Simulation summary

rhombohedral MgHgIrCu3 (R3m) by DFT (LDA) -> density of states N(E) averaged over approximately E_F ± 0.4 eV 0.418 states/eV per atom, excess enthalpy over a mechanical mixture of R-3m Mg2IrCu3 and R-3m Hg2IrCu3 -43.33 meV/atom
orthorhombic cobalt monogermanide (Pnma) by DFT (LDA) -> density of states N(E) averaged over approximately E_F ± 0.4 eV 0.811 states/eV per atom
monoclinic Ni3WB4 (Cm) by DFT-HSE06 -> density of states N(E) averaged over approximately E_F ± 0.4 eV 0.277 states/eV per atom, maximum zone-centre phonon frequency ω_max of the modelled cell 788.5 1/cm, excess enthalpy over a mechanical mixture of Cmcm WB and Cmcm NiB 100.8 meV/atom
monoclinic Ca2N2H (C2/c) by DFT-PBEsol -> density of states N(E) averaged over approximately E_F ± 0.4 eV 0.350 states/eV per atom, maximum zone-centre phonon frequency ω_max of the modelled cell 1302 1/cm
orthorhombic YRh2GaBC (Fmm2) by DFT-HSE06 -> density of states N(E) averaged over approximately E_F ± 0.4 eV 0.227 states/eV per atom, maximum zone-centre phonon frequency ω_max of the modelled cell 1086 1/cm
monoclinic Ti4MoWAl6 (C2/m), -0.8% uniaxial strain parallel to [010] by r²SCAN+SOC -> density of states N(E) averaged over approximately E_F ± 0.4 eV 0.596 states/eV per atom, elastic strain energy 0.463 meV/atom, σ_uniaxial (tensile > 0) -1.098 GPa
orthorhombic Pd4Pt (Fmmm) by AM05 -> density of states N(E) averaged over approximately E_F ± 0.4 eV 1.692 states/eV per atom
rhombohedral TiFeCo3Au (R3m) by DFT-r2SCAN (remark: doubtful) -> density of states N(E) averaged over approximately E_F ± 0.4 eV 0.766 states/eV per atom, degree of spin polarisation around E_F -41.61 %, maximum zone-centre phonon frequency ω_max of the modelled cell 343.4 1/cm, largest atomic spin magnetic moment 2.877 μB, excess enthalpy over a mechanical mixture of F-43m TiCo4Au and F-43m TiFe4Au -38.43 meV/atom
ScTiB4 (P6/mmm), 1 + 1 superlattice by r²SCAN+D3(BJ)-ATM -> density of states N(E) averaged over approximately E_F ± 0.4 eV 0.235 states/eV per atom, unscreened plasma energy averaged over polarisation directions 5.383 eV, in-plane Drude plasma frequency 5.478 eV, c-axis Drude plasma frequency 5.186 eV, directionally averaged resistivity–mean free path product 11.11 10⁻¹⁶ Ω m², (ρλ)_ab 10.62 10⁻¹⁶ Ω m²
trigonal Sn4Zn2SeTe5 (P3m1) by DFT (LDA) -> density of states N(E) averaged over approximately E_F ± 0.4 eV 0.243 states/eV per atom
FeCo2NiB2 (Fmm2) by rMS-RPBEl -> density of states N(E) averaged over approximately E_F ± 0.4 eV 0.657 states/eV per atom, degree of spin polarisation around E_F -55.44 %, largest atomic spin magnetic moment 2.414 μB
tetragonal Ta4Nb4NiPd3 (I4mm), at 3 GPa by optB88-vdW -> density of states N(E) averaged over approximately E_F ± 0.4 eV 0.774 states/eV per atom
triclinic MnPSe4 (P-1) by DFT-HSE06 -> density of states N(E) averaged over approximately E_F ± 0.4 eV 0.269 states/eV per atom, degree of spin polarisation around E_F 14.76 %, largest atomic spin magnetic moment 3.461 μB
trigonal germanium ditelluride (P-3m1) by DFT (LDA) -> density of states N(E) averaged over approximately E_F ± 0.4 eV 0.591 states/eV per atom
orthorhombic Ba2AuCuAs2 (Amm2) by DFT-PBEsol -> density of states N(E) averaged over approximately E_F ± 0.4 eV 0.202 states/eV per atom
trigonal V3Mo3Al2C4 (P3m1), lattice fixed to that of Ta3Mo3Al2C4 by DFT (LDA) -> density of states N(E) averaged over approximately E_F ± 0.4 eV 0.764 states/eV per atom